## Zn4B6O13 in I-43m, manganese at the zinc position, under the most favorable growth conditions for the defect
r²SCAN with HSE06 band edges results
defect formation energy with EF halfway between the VBM and CBM: 0.05 eV

## ilmenite-type magnesium metastannate, antisite tin on the magnesium sublattice, under the most favorable growth conditions for the defect
r²SCAN with HSE06 band edges results
remark: further charges may be stable
defect formation energy with EF halfway between the VBM and CBM: -1.38 eV

## CaBi6V4O20 in P-1, Mo on V's site, site 2i at 0.06 0.27 0.76, in the growth that favours it most
r²SCAN with HSE06 band edges results
defect formation energy with EF halfway between the VBM and CBM: -0.26 eV

## ZnLaPO in P4/nmm, nitrogen at the oxygen position, under the most favorable growth conditions for the defect
r²SCAN with HSE06 band edges results
defect formation energy with EF halfway between the VBM and CBM: 0.99 eV

## ZnBa2N2 in I4/mmm, barium self-interstitial, under the most favorable growth conditions for the defect
r²SCAN with HSE06 band edges results
remark: further charges may be stable
defect formation energy with EF halfway between the VBM and CBM: 1.98 eV

## HfBaSi3O9 in P-6c2, niobium at the hafnium position, under the most favorable growth conditions for the defect
r²SCAN with HSE06 band edges results
defect formation energy with EF halfway between the VBM and CBM: -0.69 eV

## MgSn(BO3)2 in R-3, Al on Sn's site, in the growth that favours it most
r²SCAN with HSE06 band edges results
remark: further charges may be stable
defect formation energy with EF halfway between the VBM and CBM: 0.62 eV

## NbLaCa2O6 in R3, antisite calcium on the lanthanum sublattice, under the most favorable growth conditions for the defect
r²SCAN with HSE06 band edges results
defect formation energy with EF halfway between the VBM and CBM: -0.72 eV